{"formula": "SiO + H⁺ + 2e⁻ channel in the electron ionization of gas-phase Si(O)H", "xc": "ωB97M-V//ωB97X-D3(BJ)", "remark": "not checked against measurements", "thermochemical reaction threshold ΔE(0 K) [eV]": 14.27}
{"formula": "the gas-phase dissociative electron attachment e⁻ + SiCl3(OtBu) → SiCl3⁻ + OtBu", "xc": "ωB97M-V//ωB97X-D3(BJ)", "remark": "not checked against measurements", "thermochemical reaction threshold ΔE(0 K) [eV]": 2.11}
{"formula": "the gas-phase dissociative electron attachment e⁻ + HfMe(OMe) → Hf(OMe) + CH3⁻", "xc": "PBE0-D3(BJ)//ωB97X-D3(BJ)", "remark": "not checked against measurements", "thermochemical reaction threshold ΔE(0 K) [eV]": 2.93}
{"formula": "Se(OH)2 + O⁺ + 2e⁻ channel in the electron ionization of gas-phase SeO(OH)2", "xc": "PBE0-D3(BJ)//ωB97X-D3(BJ)", "remark": "not checked against measurements", "thermochemical reaction threshold ΔE(0 K) [eV]": 17.89}
{"formula": "gas-phase dissociative ionization e⁻ + SiMe2(OH) → SiMe(OH) + CH3⁺ + 2 e⁻", "xc": "PBE0-D3(BJ)//ωB97X-D3(BJ)", "remark": "not checked against measurements", "thermochemical reaction threshold ΔE(0 K) [eV]": 12.35}
{"formula": "the gas-phase dissociative electron attachment e⁻ + WHF3 → WF3⁻ + H", "xc": "CCSD(T)//ωB97X-D3(BJ)", "remark": "not checked against measurements", "thermochemical reaction threshold ΔE(0 K) [eV]": 1.52}
{"formula": "gas-phase ion-pair formation e⁻ + PtHMe3 → PtMe3⁺ + H⁻ + e⁻", "xc": "r2SCAN-D4//ωB97X-D3(BJ)", "remark": "not checked against measurements", "thermochemical reaction threshold ΔE(0 K) [eV]": 8.12}
{"formula": "F⁻ formation from gaseous AsHF by electron-induced ion-pair dissociation, leaving AsH⁺", "xc": "B2GP-PLYP-D3(BJ)//ωB97X-D3(BJ)", "remark": "not checked against measurements", "thermochemical reaction threshold ΔE(0 K) [eV]": 10.32}